First-principles data

| Formula | Symmetry | Method | Result | experiment |
|---|---|---|---|---|
| AgBa4Ca2Hf8NdO24 | No. 25 | r2SCAN | crystal density 8.11 g/cm^3; energy relative to competing phases 52 meV atom⁻¹ | - |
| Gd2Hf2O7 | Fd-3m | r2SCAN | crystal density 8.90 g/cm^3; energy relative to competing phases -1 meV atom⁻¹; E_coh per atom 7.49 eV per atom | - |
| Be2Ga3Ni6Ti | No. 99 | r2SCAN | crystal density 7.82 g/cm^3; energy relative to competing phases 72 meV atom⁻¹; E_coh per atom 4.46 eV per atom; density of states at the Fermi level 0.49 per eV per atom | - |
| Au2Be3Pd | No. 63 | r2SCAN | crystal density 11.95 g/cm^3; E_coh per atom 4.00 eV per atom; density of states at the Fermi level 0.208 per eV per atom | - |
| CsSb2Zn2 | No. 139 | r2SCAN | crystal density 5.52 g/cm^3; energy relative to competing phases -13 meV atom⁻¹; E_coh per atom 2.10 eV per atom; density of states at the Fermi level 0.22 per eV per atom | - |
| PaRu2Y2 | No. 43 | r2SCAN | crystal density 8.85 g/cm^3; energy relative to competing phases 42 meV atom⁻¹; E_coh per atom 5.94 eV per atom; density of states at the Fermi level 1.08 per eV per atom | - |
| La2Sb3Sc2Te | No. 166 | r2SCAN | crystal density 5.96 g/cm^3; energy relative to competing phases 36 meV atom⁻¹; E_coh per atom 4.62 eV per atom; density of states at the Fermi level 0.28 per eV per atom | - |
| Al2C2Sm | No. 194 | r2SCAN | crystal density 5.67 g/cm^3; energy relative to competing phases -9 meV atom⁻¹; density of states at the Fermi level 0.16 per eV per atom | - |
| InMoO2 | No. 166 | r2SCAN+U | crystal density 6.92 g/cm^3; energy relative to competing phases 52 meV atom⁻¹; density of states at the Fermi level 0.06 per eV per atom | - |
| C2NaSi | No. 216 | r2SCAN | crystal density 2.06 g/cm^3; energy relative to competing phases 628 meV atom⁻¹; E_coh per atom 4.77 eV per atom | - |
| Au2Cs | No. 71 | r2SCAN+rVV10 | crystal density 8.80 g/cm^3; energy relative to competing phases 57 meV atom⁻¹; E_coh per atom 3.00 eV per atom; density of states at the Fermi level 0.20 per eV per atom | - |
| NdSBr | P21/c | r2SCAN | crystal density 4.94 g/cm^3; energy relative to competing phases -16 meV atom⁻¹ | density = 5.1 g/cm³ (monoclinic, X-ray density) |
| TaNb2TeIBr3Cl3 | Cm | r2SCAN+rVV10 | crystal density 5.42 g/cm^3; energy relative to competing phases 32 meV atom⁻¹; E_coh per atom 4.27 eV per atom | - |
| Ga3In2La3O12 | No. 230 | r2SCAN | crystal density 6.39 g/cm^3; energy relative to competing phases -23 meV atom⁻¹; E_coh per atom 5.67 eV per atom | - |
| BeGa2S4 | No. 82 | r2SCAN+rVV10 | crystal density 3.47 g/cm^3; energy relative to competing phases 5 meV atom⁻¹; E_coh per atom 4.13 eV per atom | - |
| Ti8CN7 | Fm-3m | r2SCAN | crystal density 5.36 g/cm^3; energy relative to competing phases 1 meV atom⁻¹; E_coh per atom 6.75 eV per atom; density of states at the Fermi level 0.38 per eV per atom | - |
| molybdenum monoxide (MoO) | No. 131 | r2SCAN+U | crystal density 6.50 g/cm^3; energy relative to competing phases 245 meV atom⁻¹ | - |
| Cs2HgSnTe4 | No. 125 | r2SCAN+rVV10 | crystal density 5.87 g/cm^3; energy relative to competing phases -19 meV atom⁻¹; E_coh per atom 2.70 eV per atom | - |
| NdScTe2 | No. 166 | r2SCAN | crystal density 6.43 g/cm^3; energy relative to competing phases 47 meV atom⁻¹; density of states at the Fermi level 0.65 per eV per atom | - |
| selenium dichloride (SeCl2) | No. 19 | r2SCAN+D4 | crystal density 2.86 g/cm^3; energy relative to competing phases 106 meV atom⁻¹ | - |
| Hf2N2Te | Immm | r2SCAN | crystal density 8.90 g/cm^3; E_coh per atom 6.56 eV per atom | - |
| Mn2Si13C11N4 | Cmc21 | r2SCAN | crystal density 3.52 g/cm^3; energy relative to competing phases 38 meV atom⁻¹; E_coh per atom 6.15 eV per atom | - |
| BaPdS | No. 198 | PBEsol | crystal density 6.55 g/cm^3; energy relative to competing phases 181 meV atom⁻¹ | - |
| Bi2SnTe4 | R-3m | r2SCAN+rVV10 | crystal density 7.29 g/cm^3; energy relative to competing phases 0 meV atom⁻¹; E_coh per atom 2.93 eV per atom | density = 7.49 g/cm³ (trigonal, calculated from lattice parameters) |